barium lanthanum selenide (BaLa₂Se₃) in P3̄m1, No. 164, neutral barium-on-lanthanum antisite defect, supercell size: 24 atoms by r2SCAN meta-GGA → electronic DOS in a window of about ±0.4 eV centered on the Fermi energy 0.408 states/eV per atom
NbW₃S₅Se₃ in P3m1, No. 156, neutral niobium-on-tungsten antisite defect (site 3 of 3), vs. pure elements, 36 atoms/cell by r²SCAN+D3(BJ) → formation enthalpy -0.94 eV
beta-As2Te3 in R-3m, sheet, 1 layer by rVV10 → E_vac − E_CBM 4.46 eV
Sr-Ag compound Sr₂Ag in C2/m, No. 12, (110) surface plane, 12.0-Å-thick slab by mTASK → computed VBM–CBM gap 0.00 eV
Hf3VTe8 in R-3m, sheet, 2 layers by r²SCAN+D3(BJ) → workfunction 5.24 eV
strontium hafnium platinum oxide (Sr₂HfPtO₆) in C2/m, No. 12, neutral native platinum interstitial, vs. pure elements, 30 atoms/cell by DFT (PBEsol) → formation enthalpy 5.57 eV
diamond (C), (111) surface plane, 10.3 Å slab, dangling bonds saturated with H by optB88-vdW → ionization energy 3.92 eV
ordered GaP₀.₇₅As₀.₂₅ in Cc, No. 9, substitutional nitrogen on the phosphorus site (site 1 of 3), 1/12 substitution by HSE06 hybrid DFT → computed maximum gap around the Fermi energy 0.826 eV, computed E_gap (HOMO-LUMO) 0.826 eV [experiment: GaP0.75As0.25 (alloy, F-43m): band gap = 2.12 eV (300 K, indirect, single-crystal epitaxial film, optical measurement)]